DFT results

## gaseous ScMe2(OH)⁻, doublet, anion of: hydroxodimethylscandium
ωB97X-D3(BJ) results
zero-point energy: 2.119 eV

## gaseous Si(vinyl)F2⁺, singlet, cation of: difluoro(vinyl)silicon
ωB97X-D3(BJ) results
zero-point energy: 1.351 eV
lowest harmonic wavenumber: 99 cm-1
highest harmonic wavenumber: 3258 cm-1

## gaseous MoO(OMe)⁺, triplet, cation of: methoxooxomolybdenum
ωB97X-D3(BJ) results
zero-point energy: 1.221 eV
lowest harmonic wavenumber: 60 cm-1
highest harmonic wavenumber: 3192 cm-1

## gaseous IrO(OH)2⁻, singlet, anion of: dihydroxooxoiridium
ωB97X-D3(BJ) results
remark: a ground state's spin is unsure
zero-point energy: 0.829 eV
lowest harmonic wavenumber: 188 cm-1
highest harmonic wavenumber: 3904 cm-1